SiBrCl* dissociation to SiCl* + Br* over the hexagonal MoSi2(10-11) surface with Si termination
functional: rev-vdW-DF2
remark: the surface itself rearranges
Si-Br distance in the transition state (breaking bond): 3.02 Å
magnitude of the transition state's imaginary frequency (rigid slab): 64 cm-1
net Bader charge on the adsorbate in the transition state: -0.49 e
zero-point correction to the forward barrier: -0.01 eV

SiBr* → Br* + Si* on Si-precovered Mo(110) (14.3 Si atoms/nm²), 1.12 nm² cell
functional: rev-vdW-DF2
remark: the surface itself rearranges; a lower path, on which other bonds change too, may exist
Si-Br distance in the transition state (breaking bond): 2.78 Å
magnitude of the transition state's imaginary frequency (rigid slab): 60 cm-1
net Bader charge on the adsorbate in the transition state: -0.50 e
zero-point correction to the forward barrier: -0.02 eV